r²SCAN+rVV10 gives YNiBi(110) on hexagonal MoTe<sub>2</sub>(0001) a work of separation of 0.705 J/m2, a closest atomic contact across the interface of 2.54 Å and a dipole-induced potential shift at the interface of -0.505 eV. r²SCAN+rVV10 gives Y<sub>4</sub>C<sub>5</sub>(010) on Cu(111) a work of separation of 2.44 J/m2, a closest atomic contact across the interface of 1.92 Å and a work function of Y<sub>4</sub>C<sub>5</sub> minus that of Cu of -2.02 eV. r²SCAN+rVV10 gives Cu(001) on BaSO4(001) (baryte structure) (remark: this method failed a lab check: a work of adhesion's change between two substrates) a work of separation of 0.490 J/m2, a work of adhesion (lesser of the work of separation and twice the metal surface energy) of 0.486 J/m2 and a wetting angle of 139 degrees. r²SCAN+rVV10 gives ScNbO<sub>4</sub>(110) on Mg<sub>3</sub>P<sub>2</sub>O<sub>8</sub>(011), coincidence cell 2 a work of separation of 0.778 J/m2, a closest atomic contact across the interface of 1.96 Å and a dipole-induced potential shift at the interface of -1.37 eV. r²SCAN+rVV10 predicts that Ta<sub>2</sub>Ni(101) on LaMg(100), coincidence cell 2 has a work of separation of 3.24 J/m2, a closest atomic contact across the interface of 2.60 Å and a work function of Ta<sub>2</sub>Ni minus that of LaMg of 1.49 eV. r²SCAN+rVV10 predicts that ZnSiAs<sub>2</sub>(100) on monoclinic Al<sub>2</sub>O<sub>3</sub>(100) has a work of separation of 0.218 J/m2, a closest atomic contact across the interface of 2.88 Å and a dipole-induced potential shift at the interface of -0.334 eV. r²SCAN+rVV10 predicts that Na<sub>2</sub>S(110) on Na<sub>2</sub>Se(110), coincidence cell 3 has a work of separation of 0.948 J/m2, a closest atomic contact across the interface of 2.82 Å and a dipole-induced potential shift at the interface of -0.121 eV. r²SCAN+rVV10 predicts that Y<sub>4</sub>C<sub>5</sub>(110) on Cu<sub>2</sub>HgSiTe<sub>4</sub>(110) (remark: this method failed a lab check: work of separation) has a work of separation of 1.36 J/m2. r²SCAN+rVV10 predicts that NiAl(111) on Rh(111) has a work of separation of 4.16 J/m2, a closest atomic contact across the interface of 2.25 Å and a work function of NiAl minus that of Rh of -0.944 eV. r²SCAN+rVV10 predicts that SrNbO<sub>3</sub>(100) on body-centered cubic W(100), coincidence cell 3 has a work of separation of 3.58 J/m2, a closest atomic contact across the interface of 2.00 Å and a work function of SrNbO<sub>3</sub> minus that of W of -2.11 eV. r²SCAN+rVV10 gives C2/m Ni3Sn4(20-1) on P63/mmc Sc2O2S(0001) (remark: this method failed a lab check: work of separation) a work of separation of 0.523 J/m2. r²SCAN+rVV10 predicts that Pm-3m AuZn(110) on Fm-3m CaO(100) (remark: this method failed a lab check: work of separation) has a work of separation of 0.795 J/m2.